ωB97X-D3(BJ) gives gaseous InF2Br (name: bromodifluoroindium) an In–F distance (center to ligand) of 1.927 Å, an internuclear separation R(In–Br) of 2.396 Å, a Br–In–F interatomic angle of 123 deg and a θ_F-In-F of 114 deg.
ωB97X-D3(BJ) predicts that gaseous InF3(SMe2)⁻ (doublet, anion of: (dimethyl sulfide)trifluoroindium) has an In–F distance (center to ligand) of 2.066 Å, an internuclear separation R(In–S) of 2.848 Å, a minimum F-In-F angle of 109 deg, a widest angle at indium between two In–F bonds of 125 deg, a smallest angle subtended at indium by its fluorine and sulfur neighbours of 75 deg and a widest F–In–S angle of 79 deg.
ωB97X-D3(BJ) predicts that gaseous InF2I (name: difluoroiodoindium) has an In–F distance (center to ligand) of 1.930 Å, an internuclear separation R(In–I) of 2.562 Å, a θ_F-In-F of 111 deg and a F–In–I interatomic angle of 124 deg.
ωB97X-D3(BJ) predicts that the reactant complex of the gas-phase protolysis InF3 + CH3OH → In(CH3O)F2 + HF (singlet) has a distance between the In and F atoms whose bond is broken in the reaction of 1.95 Å, an indium-fluorine bond order from Mayer analysis for the bond that the reaction breaks of 0.82, a distance between the H and O atoms whose bond is broken in the reaction of 0.97 Å, a hydrogen-oxygen bond order from Mayer analysis for the bond that the reaction breaks of 0.94, an In-O bond distance (bond that forms during the reaction) of 2.23 Å and a Mayer bond order for the indium–oxygen bond established in the course of the reaction of 0.34.
ωB97X-D3(BJ) predicts that the gas-phase abstraction InF3 + H → InF2 + HF has a d(In-F) for the reacting bond of reactant 1 of 1.92 Å, a Mayer bond order of the first reactant's reacting indium–fluorine bond of 0.91 and a Hirshfeld charge q_In in reactant 1 of 0.99 e.
ωB97X-D3(BJ) gives gaseous InF(NH2)⁻ (singlet, anion of: amidofluoroindium) an internuclear separation R(In–F) of 2.094 Å, an internuclear separation R(In–N) of 2.139 Å and a F–In–N interatomic angle of 92 deg.
ωB97X-D3(BJ) gives the first-order saddle point on the gas-phase ligand-exchange pathway from InF₃ + Si₂H₆ to InHF₂ + SiH₃SiH₂F (singlet pathway) a d(In–F) of the breaking bond of 2.10 Å, a Mayer bond order of the breaking In–F bond of 0.38, a d(Si–H) of the breaking bond of 1.72 Å, a Mayer bond order of the breaking Si–H bond of 0.49, an interatomic distance R(In-H) of the incipient bond of 1.83 Å and a Mayer's bond order for the nascent indium-hydrogen bond of 0.46.
ωB97X-D3(BJ) gives the product-side complex along the gas-phase abstraction path from InF₃ + SiH₃ to InF₂ + SiH₃F (multiplicity: doublet) a distance between the In and F atoms whose bond is broken in the reaction of 2.39 Å, an indium-fluorine bond order from Mayer analysis for the bond that the reaction breaks of 0.15, a Si-F bond distance (bond that forms during the reaction) of 1.66 Å and a Mayer bond order for the silicon–fluorine bond established in the course of the reaction of 0.86.
ωB97X-D3(BJ) predicts that gaseous InFI2⁺ (doublet, cation of: fluorodiiodoindium) has an internuclear separation R(In–F) of 1.883 Å, an In–I distance (center to ligand) of 2.627 Å, a F–In–I interatomic angle of 141 deg and a θ_I-In-I of 78 deg.
ωB97X-D3(BJ) gives gaseous InFBr (name: bromofluoroindium) an internuclear separation R(In–F) of 1.959 Å, an internuclear separation R(In–Br) of 2.472 Å and a Br–In–F interatomic angle of 118 deg.
ωB97X-D3(BJ) predicts that gaseous InF2I⁺ (doublet, cation of: difluoroiodoindium) has an In–F distance (center to ligand) of 1.883 Å, an internuclear separation R(In–I) of 2.781 Å, a θ_F-In-F of 151 deg, a smallest angle subtended at indium by its fluorine and iodine neighbours of 104 deg and a widest F–In–I angle of 105 deg.
PBE0-D3(BJ) predicts that gaseous [InFCl2]2 has a coordination bond length In-F, central atom to ligand of 2.104 Å, a coordination bond length In-Cl, central atom to ligand of 2.283 Å, an IAO net atomic charge on the central indium atom of 1.23 e, a net Bader charge on the In center of 1.82 e and a through-space distance between the two central atoms of 3.322 Å.
PBE0-D3(BJ) predicts that gaseous InF3(NMe3) has a coordination bond length In-F, central atom to ligand of 1.953 Å, a coordination bond length In-N, central atom to ligand of 2.253 Å, an IAO net atomic charge on the central indium atom of 1.58 e and a net Bader charge on the In center of 2.03 e.
ωB97X-D3(BJ) predicts that gaseous InF2(NH2)⁻ (doublet, anion of: amidodifluoroindium) has an In–F distance (center to ligand) of 2.046 Å, an internuclear separation R(In–N) of 2.123 Å, a θ_F-In-F of 107 deg and a F–In–N interatomic angle of 105 deg.
ωB97X-D3(BJ) gives gaseous InFBr2⁻ (doublet, anion of: dibromofluoroindium) an internuclear separation R(In–F) of 2.014 Å, an In–Br distance (center to ligand) of 2.575 Å, a θ_Br-In-Br of 109 deg and a Br–In–F interatomic angle of 106 deg.
ωB97X-D3(BJ) gives gaseous InF(OH)2⁻ (doublet, anion of: fluorodihydroxoindium) an internuclear separation R(In–F) of 2.049 Å, an In–O distance (center to ligand) of 2.069 Å, a smallest angle subtended at indium by its fluorine and oxygen neighbours of 101 deg, a widest F–In–O angle of 110 deg and a θ_O-In-O of 104 deg.